First-principles data

With MACE-MPA-0 (machine-learned potential), we obtain for a (11-20) slab of RuCo2PtAl4 (R-3m, rhombohedral) (film thickness 6.2 Å) a specific surface energy of 1.8 J m⁻². With r2SCAN, we obtain for ZrNiGa (P-62m, hexagonal) a DOS within ~0.4 eV of EF of 0.434 states/eV per atom. With N12-SX, we obtain for a (10-10) slab of In5AlAs6 (P31m, trigonal) (film thickness 19.1 Å) an IP of 5.1 eV. With PBEsol, we obtain for a neutral Sn-on-Ti antisite in TiMn4Sn (F-43m) (24-atom cell, from the pure elements) a defect formation enthalpy ΔHf of 2.9 eV. Calculations on Cu substituting for Au in A15 Zr3Au (Pm-3n) (1 in 8) with r2SCAN yield a lattice parameter a of 5.500 Å, an average distance from the impurity site to the 12 nearest atoms of 3.062 Å and a ΔV_atom/V_atom of -0.415 %. With SevenNet-0 (machine-learned potential), we obtain for the (010) surface of Ti3MoGa2 (Cmmm) (12.9 Å film) a specific surface energy of 1.4 J m⁻². With r²SCAN0, we obtain for YMoN3 (P2_1/m, monoclinic) a calculated energy gap of 3.2 eV. With PBEsol, we obtain for gallium incorporated on the silicon sublattice (Ga_Si) (6-fold site) in Sc3Si5 (P31m, trigonal) (substitution level 1/15) a DOS within ~0.4 eV of EF of 0.339 states/eV per atom.